First-principles data

Task: estimate the PBEsol result for CdMgSe₄Zn₂(0 1 0) surface [Cm] (film thickness 10.3 Å).
Answer: ionization potential 5.78 eV

Q: What does r2SCAN give for a (0 1 0) slab of GaO (gallium monoxide) [Immm] (film thickness 7.9 Å)?
A: The ionization potential is 5.59 eV.

Task: estimate the PBEsol result for the (010) surface of MgCdHgTe3 [Cm] (4.6 Å film).
Answer: ionization potential 5.43 eV

Task: estimate the HSE03 result for O₂SnZn(0 1 0) surface [Pm] (film thickness 11.9 Å).
Answer: ionization potential 4.62 eV